First-principles data

BiVI<sub>5</sub>Br (Cc, monoclinic) was studied in r²SCAN+rVV10, where its highest magnetic moment on any atom equals 1.89 Bohr magnetons, its magnetisation μ<sub>0M</sub> equals 0.08 T and its lowest energy among non-FM spin configurations, referenced to FM equals 5 meV per magnetic atom.
ReMn<sub>6</sub>N<sub>2</sub>H<sub>7</sub> (Fm-3m, cubic) was studied in r²SCAN+rVV10, where its highest magnetic moment on any atom equals 3.56 Bohr magnetons, its magnetisation μ<sub>0M</sub> equals 0.00 T, its magnitude of the spin polarization at the Fermi level equals 0.0 % and its lowest energy among non-FM spin configurations, referenced to FM equals -202 meV per magnetic atom.
Mn<sub>5</sub>Cl<sub>8</sub> (R-3m, rhombohedral) was studied in r²SCAN+U+rVV10, where its highest magnetic moment on any atom equals 4.48 Bohr magnetons, its magnetisation μ<sub>0M</sub> equals 0.00 T, its magnitude of the spin polarization at the Fermi level equals 0.0 % and its lowest energy among non-FM spin configurations, referenced to FM equals -27 meV per magnetic atom.
Lu<sub>3</sub>Ni<sub>2</sub>TaO<sub>9</sub> (P2<sub>1</sub>/c, monoclinic) was studied in r²SCAN+U, where its highest magnetic moment on any atom equals 1.67 Bohr magnetons, its magnetisation μ<sub>0M</sub> equals 0.00 T and its lowest energy among non-FM spin configurations, referenced to FM equals -31 meV per magnetic atom.
layered perovskite Ba<sub>2</sub>Gd<sub>2</sub>Co<sub>4</sub>O<sub>11</sub> (Pmmm, orthorhombic) was studied in r2SCAN, where its highest magnetic moment on any atom equals 6.91 Bohr magnetons, its magnetisation μ<sub>0M</sub> equals 0.22 T, its magnitude of the spin polarization at the Fermi level equals 25 % and its lowest energy among non-FM spin configurations, referenced to FM equals -42 meV per magnetic atom.
Sr<sub>2</sub>MnFeO<sub>5</sub> (Ima2, orthorhombic) was studied in r²SCAN+U, where its highest magnetic moment on any atom equals 3.68 Bohr magnetons, its magnetisation μ<sub>0M</sub> equals 0.00 T and its lowest energy among non-FM spin configurations, referenced to FM equals -121 meV per magnetic atom.
Within r2SCAN, MgTiTe<sub>2</sub> (P-3m1, trigonal) (remark: the magnetic order is undecided) is found to have a highest magnetic moment on any atom of 1.50 Bohr magnetons and a magnetisation μ<sub>0M</sub> of 0.00 T.
Rb<sub>2</sub>CrHfO<sub>4</sub> (P2/m, monoclinic) was studied in r2SCAN, where its highest magnetic moment on any atom equals 3.06 Bohr magnetons, its magnetisation μ<sub>0M</sub> equals 0.00 T and its lowest energy among non-FM spin configurations, referenced to FM equals -9 meV per magnetic atom.
FeOF (Cmmm) was studied in r²SCAN+U, where its highest magnetic moment on any atom equals 3.96 Bohr magnetons, its magnetisation μ<sub>0M</sub> equals 0.00 T and its lowest energy among non-FM spin configurations, referenced to FM equals -201 meV per magnetic atom. In experiments on FeOF (tetragonal, P42/mnm), the ordered moment is 4.8 μB (for Fe, neutron diffraction).
Within r²SCAN+U, CoFeO(AsO<sub>4</sub>) (C2/c, monoclinic) is found to have a highest magnetic moment on any atom of 3.96 Bohr magnetons, a magnetisation μ<sub>0M</sub> of 0.00 T and a lowest energy among non-FM spin configurations, referenced to FM of -63.2 meV per magnetic atom.
FeS (I-4m2, tetragonal) was studied in r²SCAN+rVV10, where its highest magnetic moment on any atom equals 3.08 Bohr magnetons, its magnetisation μ<sub>0M</sub> equals 0.00 T and its lowest energy among non-FM spin configurations, referenced to FM equals -265 meV per magnetic atom. Measurements on FeS (hexagonal) find an ordered moment of 4 μB (for Fe, neutron diffraction).
ZnCrF<sub>6</sub> (R-3, rhombohedral) was studied in r²SCAN+U, where its highest magnetic moment on any atom equals 1.65 Bohr magnetons, its magnetisation μ<sub>0M</sub> equals 0.24 T and its lowest energy among non-FM spin configurations, referenced to FM equals 1 meV per magnetic atom.